HSE06 hybrid DFT run on Cs3H6Ir (Fm-3m), (110) face, slab thickness = 6.3 Å finished: calculated VBM–CBM gap = 2.41 eV
GGA-PBEsol run on chalcopyrite In0.5Ga0.5Sb, (110) face, slab thickness = 6.7 Å (remark: doubtful: the gap is so narrow that the bands may be crossed or inverted) finished: calculated VBM–CBM gap = 0.10 eV; vs measured: bulk In0.5Ga0.5Sb (alloy, F-43m): band gap 0.43 eV
GGA-PBEsol run on NiPd3Zn2 (Cmmm) finished: calculated VBM–CBM gap = 0.00 eV
GGA-PBEsol run on Al7Cu2Ni3Pt2 (Amm2) finished: calculated VBM–CBM gap = 0.00 eV
BEEF-vdW run on GeS2 (germanium disulfide) (Fdd2) finished: calculated VBM–CBM gap = 2.49 eV; vs measured: GeS2 (amorphous): optical gap 3.15 eV
N12 run on Si2V2W (P4/mbm) finished: calculated VBM–CBM gap = 0.00 eV
HISS run on SrTeO4 (strontium tellurate), (100)-oriented slab, thickness ≈ 8 Å, S substituted for the outermost O finished: calculated VBM–CBM gap = 0.44 eV
HSE06 hybrid DFT run on Ge2LaPdSi (I4mm), (100) face, slab thickness = 6.7 Å finished: calculated VBM–CBM gap = 0.00 eV
AM05 run on Co2La6Ni (P-31m), (10-10) face, slab thickness = 11.9 Å finished: calculated VBM–CBM gap = 0.00 eV
GGA-PBEsol run on CCr2La2Si2 (I4/mmm) finished: calculated VBM–CBM gap = 0.00 eV
TASK run on AsGa3P2 (Cc) finished: calculated VBM–CBM gap = 2.28 eV
DFT-LDA run on Ba4SrCaO6 (C2/m) finished: calculated VBM–CBM gap = 1.85 eV